Simulation summary

compound; symmetry; method; result
CaBiSe2F; P4/nmm; r2SCAN+rVV10 shifted to the HSE06 gap; "refractive index at long wavelengths 3.73; electronic permittivity 13.9; refractive index at 589 nm 4.41; birefringence at long wavelengths 1.358; birefringence at 589 nm 1.841; onset of direct absorption at 1 per μm 1.00 eV"
MgP₃O₉; Cc, No. 9; r2SCAN shifted to the HSE06 gap; "refractive index at long wavelengths 2.14; electronic permittivity 4.60; birefringence at long wavelengths 1.145; birefringence at 589 nm 1.123; onset of direct absorption at 1 per μm 1.31 eV; computed onset above band gap 0.05 eV"